Calculated properties

compound	system	functional	remark	result
amorphous InGaZnO4 (cooled at 3 K/ps)	O atom (bonded to 1 In and 2 Ga; 2.98 Å from the defect) at an O vacancy with one H 3.7 Å away (charge -1; as H on metal; the missing O was bonded to 1 In, 1 Ga and 2 Zn; the metals nearest to the vacant site are Ga at 1.2 Å, Ga at 1.7 Å, Ga at 2.8 Å, Zn at 3.0 Å and In at 3.3 Å)	LAK on r²SCAN geometries	such values missed their lab check; a learned potential made the glass; it may ionize in a larger cell; metals trap two of the electrons, and in HSE06 such forms are almost never as stable as charge +1	NQCC C_Q for ¹⁷O 3.76 MHz
gaseous NbOCl3	name: trichlorooxoniobium	binary-encounter-Bethe (BEB) theory on Hartree-Fock orbitals with an ωB97M-V threshold	not checked against measurements	k_ion (Maxwellian electrons, k_BT = 2 eV) 1.3e-16 m³/s
amorphous In-Ga-Zn oxide (In:Ga:Zn = 3:2:1)	O atom (neighbours Ga at 1.82 Å (which has 5 O), Zn at 1.91 Å (4 O), Zn at 1.93 Å (5 O)), defect-free, quenched sample 4, 1 eV broadening, energy scale calibrated to ZnO's measured peak	LAK with a full core hole on r²SCAN geometries	not checked against measurements; a learned potential made the glass	oxygen K-edge photoabsorption cross section at peak 1 of 3 1.23 Mb; absolute height of the 2nd of 3 peaks in the oxygen K-edge absorption spectrum 0.68 Mb; oxygen K-edge X-ray absorption cross section at peak 3 of 3 0.37 Mb
amorphous InGaZnO_x (In/Ga/Zn molar ratio 10/1/1)	O atom (of those within 4 Å) whose 1s level changes most at an O vacancy (charge 0)	r²SCAN with a full core hole	such values missed their lab check; a learned potential made the glass; some sites may ionize in a larger cell; some sites aren't minima in HSE06; some sites include a lasting rearrangement of the glass	O K-edge XANES onset energy shift with respect to the same atom in the defect-free host, averaged over the 4 sites where the absorber is bonded to 2 In and 1 Ga -0.50 eV; average defect-induced shift in the absorption onset of the O K edge, same atom with and without the defect, for the 6 absorbing sites bonded to 3 In -0.42 eV; average defect-induced shift in the absorption onset of the O K edge, same atom with and without the defect, for the 8 absorbing sites bonded to 4 In -0.43 eV; O K-edge absorption centroid shift relative to the same atom without the defect, averaged over 26 sites -0.11 eV; O K-edge absorption centroid shift relative to the same atom without the defect, minimum over 26 sites -0.60 eV; defect-induced shift of the O K-edge XAS centroid for the same atom (highest of 26 sites) 0.41 eV
β-Si3N4(0001) with 6.0 OH and 6.0 NH per nm²	band of the torsion of CH3 bonded to N (mixed with the skeletal bend at Hf bonded to three N and O; 3 modes per cell) at the reacting site after the step O-H* + Hf(NMe2)4 → O-Hf(NMe2)3* + HNMe2, 1.5 nm² cell	r²SCAN+rVV10	such values missed their lab check in r2SCAN+rVV10; the product may have lower forms; less sure, as it couples to atoms that were held	intensity-weighted average harmonic wavenumber 321 cm-1
alpha-quartz SiO2	zirconium-sulfur pair (Zr(Si)–S(O)), charge -1, spin 1/2, about C1 symmetry, nucleus: Si with 3 O at 1.63 Å and 1 S at 2.02 Å, 3.37 Å from the atom with the most spin	HSE06	the isotropic part lacks core polarization	eigenvalue of A(²⁹Si) closest to zero 3.04 MHz; intermediate-magnitude principal value of the ²⁹Si hyperfine tensor 3.70 MHz; ²⁹Si principal hyperfine coupling constant of largest magnitude -3.92 MHz
cubic GaAs	vacancy-tellurium pair (Vac(Ga)–Te(As)), charge 0, spin 1, about C3v symmetry, nucleus: Ga with 4 As at 2.45 to 2.46 Å, 4.82 Å from the atom with the most spin, mean of 6 alike	DD-PBE0 on HSE06 geometries	the ground state is unsure; probably depends on the cell's size; the isotropic part lacks core polarization	Fermi contact term for ⁶⁹Ga -5.44 MHz; dipolar hyperfine coupling T(⁶⁹Ga) (A∥ = A_iso + 2T) 0.18 MHz
dangling bond of O3≡Si• type near the SiO2/Si0.5Ge0.5(001) interface (Si0.5Ge0.5 strained to Si)	3.6 Å into the amorphous SiO2 from interface 2, total charge 0, reaction: Si-Cl + H2O → Si-OH + HCl	HSE06 + transition-state theory with a kT/h prefactor	one path at one site in one model; the reactants have a lower arrangement; not checked against measurements	order of magnitude, log10(k/s⁻¹), of the forward rate with zero-point vibrational energy correction at 125 °C -0.9; order of magnitude, log10(k/s⁻¹), of the forward rate with zero-point vibrational energy correction at 400 °C 5.0
a-In-Ga-O (In:Ga = 3:1) containing an H_i defect	180-atom cell, configuration 8	r²SCAN + transition-state theory	a learned potential made the glass; the activation energy is too high, to judge by measurements	log10 D (cm²/s) at 100 °C, q = +1 -20.4; log10 D (cm²/s) at 200 °C, q = +1 -16.4; log10 D (cm²/s) at 300 °C, q = +1 -13.8; log10 D (cm²/s) at 400 °C, q = +1 -11.9
fluorinated bixbyite In2O3(111), with 10.1 F per nm²	etch step HF(g) → F (on 1 In) + H (on 1 O) (HF splitting its H-F bond, starting over In and O), 1.78 nm² cell	r²SCAN+rVV10	not checked against measurements; the surface has many forms, and lower ones may exist	energy of adsorption before the reaction step (negative if bound) -1.14 eV; reaction energy with the separated reactants as the zero of energy -0.65 eV
non-crystalline HfO2 carrying 6.7 OH per nm² of surface	N atom (bonded to 2 C and Si) of intact adsorbed SiH2(NMe2)2, adsorbed at a surface density of 0.84 × 10¹⁴ per cm²	PBEsol ΔSCF on r²SCAN+rVV10 geometries	its lab check passed, but had no case like this; one small patch, and a learned potential made the glass	E_B(N 1s) (adsorbate-free surface E_vac = 0, calibrated to one experimental line) 403.47 eV
Y/V co-substituted ZrO2 (monoclinic, P21/c) with cation fractions of 6.25% and 6.25%, respectively	zero pressure, one Zr28Y2V2O64 SQS	HSE06 on r²SCAN+rVV10 geometries	not checked against measurements	offset of the highest occupied level from that of the polar Pca2_1 phase, aligned at the anions 0.03 eV; conduction band minimum relative to that of the polar Pca21 phase (aligned at the anions) -0.04 eV